a single Ni adatom on Cu(111) under 1.5% of biaxial compression by r2SCAN+rVV10 (remark: not checked against measurements; functionals disagree on its spin) → hopping diffusion barrier in the easiest direction 0.047 eV
H interstitial in amorphous SnO2, 156-atom sample no. 1, Fermi level at the conduction band minimum, against ½H2 by r2SCAN (remark: a learned potential made the glass; not checked against measurements) → formation energy at the most stable site (charge +1) -1.96 eV, formation energy at the most stable site (charge -1, counting only the hydride at -1) 1.07 eV
α-Al2O3(0001) bearing 15.3 bridging OH per nm² (hydroxylated), reaction O-BCl2* + H2O → O-BCl(OH)* + HCl (co-reactant's ligand exchange; following O-H* + BCl3 → O-BCl2* + HCl; the grafted B is bonded to one O of the surface), 1.37 nm² cell by transition-state theory on rev-vdW-DF2//r2SCAN+rVV10 (remark: r2SCAN+rVV10 missed its lab check on barriers; a lower path may exist) → log10 of the rate of crossing the barrier in s⁻¹ (from the gas at 1 Torr, per free site, 100 °C) 3.8, log10 of the rate of crossing the barrier in s⁻¹ (from the gas at 1 Torr, per free site, 200 °C) 3.2, log10 of the rate of crossing the barrier in s⁻¹ (from the gas at 1 Torr, per free site, 300 °C) 2.8, log10 of the rate of crossing the barrier in s⁻¹ (from the gas at 1 Torr, per free site, 400 °C) 2.5, log10 of the rate constant of crossing the barrier in s⁻¹ (from the adsorbed state, 100 °C) 6.1, log10 of the rate constant of crossing the barrier in s⁻¹ (from the adsorbed state, 200 °C) 7.1
Si dangling bond backed by two O and one Si near the SiO2/Si(111) interface, 1.4 Å into the amorphous SiO2 from interface 1, total charge 0, reaction: Si• + HCl → Si-Cl + H by r2SCAN (remark: one path at one site in one model; not checked against measurements) → reaction energy from separated reactants to separated products -0.08 eV
(0001) surface of β-Si3N4 with NH2 and NH coverages of 6.0 and 6.0 nm⁻², O atom (in C5H4F3O2, which has no bond to the surface; bonded to C; accepting 2 H bonds from N; one of 2 alike) of reacted trifluoroacetylacetone (enol) (split into C5H4F3O2 (with no bond to the surface) and H (on N)), coverage 0.67 per nm² by r2SCAN on r2SCAN+rVV10 geometries (remark: other products may be lower) → Bader charge of O (ground state) -1.23 e, Bader charge of O (with the core hole, counting its charge) -0.73 e, adsorbate's gain of Bader electrons with the core hole (which overstates the charge transfer) 0.10, range of the initial-state O 1s shifts over the like atoms (highest less lowest) 0.06 eV
(V_O + 2H) defect near the interface of Si4O5N2 with the Si(001) substrate, 1.5 Å into the amorphous Si4O5N2 from interface 1 by HSE06 (remark: one site in one model; the passivant doesn't stay bonded at the defect) → net spin moment (charge state +2) 0.00 μB
antipolar Pbca phase of Hf0.5Zr0.5O2 with Mg and Nb substituted on 6.25% and 12.5% of the cation sites, respectively, stress-free, one quasi-random Hf13Zr13Nb4Mg2O64 cell by PBEsol (remark: not checked against measurements) → energy relative to the polar Pca21 phase -9.4 meV per formula unit
V atom inserted into amorphous Si3N4, Fermi level at mid-gap by r2SCAN (remark: not checked against measurements; a learned potential made the glass; no lower charge was tried; the guest binds to a flaw of the glass in some cells) → most stable charge state 0.00 e
In on Al's site near the interface of Al2O3 on As-terminated In0.5Ga0.5As(001), 5.1 Å into the amorphous Al2O3 from interface 1, the upper As-terminated (001) face of In0.5Ga0.5As against Al2O3, at a site bonded to 5 O by HISS (remark: one site in one model; includes a wider rearrangement of the stack; not converged with the cell's size; the same calculation in HSE06 missed its lab check) → effective correlation energy U (charge -1) -1.02 eV
aqueous-phase [Sn(C2H8N2)(C2H9N2)(OH)]2+, distorted seesaw, singlet, ligand bound by 3 amine N, protonated at amine N; ligand, in any protonation state: ethylenediamine by ωB97M-V/SMD//B3LYP-D4 with no outer waters → intrinsic atomic orbital charge on Sn 0.99 e, intrinsic atomic orbital charge on the C2H8N2 ligand 0.48 e, intrinsic atomic orbital charge on the C2H9N2 ligand 1.07 e, intrinsic atomic orbital charge on the hydroxide ligand -0.54 e, intrinsic atomic orbital charge on the most positive H 0.385 e
ordinary Si-Si bond with an additional hydrogen atom close to the interface between SiO2 and Si0.5Ge0.5(001) coherently strained to Si, 1.6 Å into the Si0.5Ge0.5 from interface 1 by r2SCAN (remark: one site in one model; its depth differs with its charge; not checked against measurements) → binding energy (positive if bound) relative to a free H atom (charge 0 before and after) 1.10 eV, binding energy (positive if bound) relative to a free H atom (Fermi level at mid-gap of Si0.5Ge0.5) 1.21 eV, binding energy (positive if bound) relative to a free H atom (Fermi level at the CBM of Si0.5Ge0.5) 1.42 eV
amorphous phase of GeO2, one Ar atom, at one cell's lowest site, centred 3.38 Å from the nearest atom of the undisturbed glass, closest contact Ar to O 3.39 Å, at rest by r2SCAN+rVV10 (remark: a learned potential made the glass) → harmonic wavenumber of the guest with the glass held still (highest mode) 50 cm-1, harmonic wavenumber of the guest with the glass held still (2nd highest mode) 50 cm-1, harmonic wavenumber of the guest with the glass held still (3rd highest mode) 30 cm-1
Ge(100)-(2×1), with one F on each dimer atom, etch step (*Ge)GeF3 + HCl(g) → *GeH + GeClF3(g) (HCl breaking the last Ge-Ge back bond; once the site has reacted with 2 F2), 1.28 nm² cell by HSE06-D3(BJ)//r2SCAN+rVV10 with a ωB97M-V cluster correction (remark: not checked against measurements; may include the relief of strain in an etched pit; other bonds change too) → reaction energy (from the separated reactants to the separated products) 1.36 eV, reaction energy (from the separated reactants to the adsorbed products, before desorption) 0.77 eV
a-Ga-Zn-O (cation ratio Ga:Zn = 1:1), Ga atom (bonded to 5 O; 3.85 Å from the defect) at interstitial H (charge -1; as H on metal; nearest metals Zn at 1.6 Å, Zn at 1.7 Å, Ga at 3.2 Å, Ga at 3.2 Å and Ga at 3.5 Å) by r2SCAN (remark: such values missed their lab check; a learned potential made the glass; usually not the lowest form at this charge; includes a lasting rearrangement of the glass) → quadrupole coupling C_Q of ⁷¹Ga 10.5 MHz, field-gradient asymmetry η 0.57
*CH2C(O)CHCO + *O → *CHC(O)CHCO + *OH on Rh(100) by optB88-vdW//rev-vdW-DF2 (remark: the same calculation in rev-vdW-DF2 missed its lab check) → activation barrier from the separately adsorbed reactants 1.33 eV
trimolybdenum silicide in Pm-3n, W at an interstitial site (W_i) by RPBE on r2SCAN geometries (remark: not checked against measurements; it pushes an atom of Si off its site) → solution energy (against bulk W) 7.13 eV
iridium in Fm-3m, indium atoms randomly occupying iridium lattice sites, 2.9 per 100 lattice sites by PBEsol → density 22.2 g/cm³, volume change from the perfect crystal with as many sites (uncertain by 0.5 points or more) 1.0 %
amorphous In-Ga oxide (In:Ga = 1:2), O atom (bonded to 1 In and 3 Ga; to 1 In and 2 Ga without the defect; 2.77 Å from the defect) at interstitial H (charge -1; as a hydroxyl; nearest metals Ga at 2.4 Å, Ga at 2.6 Å, In at 2.6 Å, Ga at 2.7 Å and In at 3.0 Å) by r2SCAN (remark: such values missed their lab check; a learned potential made the glass; metals trap two of the electrons, and in HSE06 such forms are almost never as stable as charge +1) → quadrupole coupling C_Q of ¹⁷O -4.17 MHz, field-gradient asymmetry η 0.84
amorphous Ga-Zn oxide (Ga:Zn = 2:1), Ga atom (neighbours O at 1.88, 1.92, 1.99 and 2.00 Å; nearest metal Ga at 2.91 Å; 1.65 Å from the defect) with the most spin in its sphere at an O vacancy (charge +1; the missing O was bonded to 2 Ga and 1 Zn; nearest metals Ga at 1.6 Å, Zn at 1.8 Å, Ga at 3.1 Å, Zn at 3.3 Å and Ga at 3.5 Å) by LAK on r2SCAN geometries (remark: a learned potential made the glass; this form is never the stable one in HSE06) → net s spin on the atom (in its PAW sphere) 0.113 electrons, net p spin on the atom (in its PAW sphere) 0.079 electrons, net d spin on the atom (in its PAW sphere) 0.006 electrons
OH-terminated amorphous SiO2 (4.1 OH nm⁻²), band of the Si-O stretch of OH bonded to Si (the 3rd highest in wavenumber of 3 such; 2 modes per cell) at the reacting site after the step O-SiHCl2* + H2O → O-SiHCl(OH)* + HCl (earlier: SiHCl3 binds at O-H and loses Cl as HCl), 1.5 nm² cell by rev-vdW-DF2 (remark: not checked against measurements; one small patch, and a learned potential made the glass; the product may have lower forms) → infrared intensity (per cell, field normal to the surface) 11 km/mol
supported Re_5 cluster on bare AlN(10-10), lowest form found, unreacted with the surface by rev-vdW-DF2 (remark: the same calculation in r2SCAN+rVV10 missed its lab check; a larger cell may hold a lower, longer shape) → binding energy per atom against isolated adatoms (positive if bound) 2.57 eV, energy to detach one atom as an isolated adatom 3.17 eV, energy per atom relative to the bulk metal 2.62 eV, binding energy per atom against free atoms (positive if bound) 5.47 eV, energy to split into adsorbed clusters of 3 and 2 atoms 3.11 eV
zinc-blende indium(III) phosphide, In-site W (WIn), neutral, 1 unpaired electron by HSE06 (remark: from a small supercell, whose images affect the defect strongly) → distance from W to P (the 4 nearest P) 2.37 Å, stretching force constant between W and P (the 4 nearest P) 9.5 eV/Å²
amorphous In-Ga-Zn-O (In:Ga:Zn = 1:2:1), Ga atom (bonded to 4 O; 2.69 Å from the defect) at an O vacancy (charge +2; the missing O was bonded to 2 Ga and 1 Zn; nearest metals Ga at 2.5 Å, Zn at 2.7 Å, Ga at 2.7 Å, Ga at 2.9 Å and Ga at 3.1 Å) by r2SCAN (remark: such values missed their lab check; a learned potential made the glass) → quadrupole coupling C_Q of ⁷¹Ga 27.8 MHz, field-gradient asymmetry η 0.26
bond-breaking step that turns adsorbed AlH(CH3)2Cl into adsorbed AlH(CH3)2 plus chlorine adatom on Al/Ru-terminated RuAl(110) by optB88-vdW//rev-vdW-DF2 (remark: the same calculation in rev-vdW-DF2 missed its lab check; the saddle is mainly another motion than the bond's breaking; further bonds break past the saddle) → activation barrier from the adsorbed reactant 0.00 eV